First-principles data

At the transition-state theory on RPBE with PBEsol's prefactor level, a single Sn adatom at a type-A step edge (square microfacet) of Rh(111) (remark: the same calculation in r2SCAN+rVV10 missed its lab check on barriers) shows a rate per path of hopping on the terrace (25 °C) of 1.8e+10 s⁻¹ and a rate per path of hopping on the terrace (100 °C) of 4.5e+10 s⁻¹.
According to transition-state theory on PBEsol with r2SCAN+rVV10's prefactor, an individual Sn adatom at the Ir(111) B-step with triangular microfacets (remark: the same calculation in r2SCAN+rVV10 missed its lab check on barriers; only a scale, as the barrier is under 3 kT) has a rate per path of hopping on the terrace (400 °C) of 1.3e+11 s⁻¹.
According to transition-state theory on PBEsol with r2SCAN+rVV10's prefactor, a single Sb adatom at a type-A step edge (square microfacet) of Os(0001) (remark: the same calculation in r2SCAN+rVV10 missed its lab check on barriers) has a rate per path of hopping on the terrace (25 °C) of 3e+08 s⁻¹, a rate per path of hopping on the terrace (100 °C) of 1.7e+09 s⁻¹, a rate per path of hopping on the terrace (250 °C) of 1.3e+10 s⁻¹ and a rate per path of hopping on the terrace (400 °C) of 4e+10 s⁻¹.
According to transition-state theory on RPBE with r2SCAN+rVV10's prefactor, an individual Al adatom at the Zn(0001) B-step with triangular microfacets (remark: the same calculation in r2SCAN+rVV10 missed its lab check on barriers; the adatom is metastable, as it's lower once it enters or rearranges the surface; probably depends on the cell's size; the prefactor is assumed, and may be tenfold off; only a scale, as the barrier is under 3 kT) has a rate per path of hopping on the terrace (250 °C) of 3.9e+11 s⁻¹ and a rate per path of hopping on the terrace (400 °C) of 6.6e+11 s⁻¹.